First-principles data

As occupying Si sites at the coincidence-lattice interface of B20-structured CoSi(001) against N-terminated TiN(111), substitutional solute on the Si sublattice at 1.7 Å from the interfacial plane, 1.15 nm² per solute, 6:15 supercell matching, rotation 0°, in-plane strain in TiN of 1.5% and -2.4% by r2SCAN meta-GGA (remark: not checked against measurements; an idealized interface, with no sites tried inside the TiN; r2SCAN probably overstates its magnetism; may not be fully relaxed; the host has moments that may be an artifact; the interface was relaxed in a higher electronic state) => segregation energy from a substitutional site in bulk CoSi (negative if bound) -0.68 eV